Simulation summary

At the PBEsol on HSE06 geometries level, the model's 8 Ge atoms bonded to two Ge and two O in the Ge in a stack of GeO2 on Ge(001) (remark: atoms' shifts narrowly missed their lab check; one small model of the interface) shows an average initial-state Ge 2p core-level binding energy shift with respect to the mean line position within the germanium of 0.12 eV, a minimum initial-state Ge 2p core-level shift relative to the mean line inside the Ge of 0.02 eV and a max initial-state ΔEB(Ge 2p) relative to the mean EB inside the Ge of 0.24 eV.